Simulation summary

silicon monotelluride [Cmc2₁, #36], temperature: 300; Boltzmann equation in r²SCAN+rVV10; mean lattice thermal conductivity at 300 K by the Boltzmann equation in r2SCAN: 9.37 W/(m K); lattice thermal conductivity in its worst direction at 300 K by the Boltzmann equation in r2SCAN: 1.46 W/(m K); ratio of the best direction's lattice thermal conductivity to the worst's at 300 K by the Boltzmann equation in r2SCAN: 9.55; mean width of the phonons, as a share of their frequency, at 300 K by the Boltzmann equation in r2SCAN: 0.78 %; share of the lattice thermal conductivity that is tunnelling between modes at 300 K by the Boltzmann equation in r2SCAN: 0.26 %